First-principles data

formula  functional  remark  activation barrier from the adsorbed reactant [eV]
reaction RuCl₂(CO)* → RuCl(CO)* + Cl* on Ru/Si-terminated CsCl-type RuSi(110)  r2SCAN+rVV10//rev-vdW-DF2  the same calculation in rev-vdW-DF2 missed its lab check; the saddle has no imaginary mode on a rigid slab  0.25